Simulation summary

Ti2Ni2Ir2ZnAl in P-4m2 by r2SCAN meta-GGA → absolute value of eQV_zz/h at the iridium nucleus 29.4 MHz, highest NQR transition frequency for Ir 14.7 MHz, V<sub>zz</sub>(Zn) 0.17 ×10²¹ V/m²
MgPSeS₂ in C2/m, No. 12 by r2SCAN+rVV10 → Mg rms displacement from equilibrium along a, ⟨u_a²⟩^(1/2), at 298 K 0.102 Å, b-axis RMS displacement of Mg at 298 K 0.101 Å, Mg c-axis RMS displacement at 298 K 0.142 Å, P rms displacement from equilibrium along a, ⟨u_a²⟩^(1/2), at 298 K 0.085 Å, b-axis RMS displacement of P at 298 K 0.084 Å, P c-axis RMS displacement at 298 K 0.106 Å
bismuth selenide/tin monosulfide bilayer by r2SCAN+rVV10 with HSE06 band edges (remark: unreliable, as it has next to no gap) → conduction band step from the bottom layer to the top layer -2.289 eV
I<sub>8</sub>MgMn<sub>3</sub> in R-3m by r2SCAN+U+rVV10 → electric field gradient asymmetry η at the manganese nucleus 0.21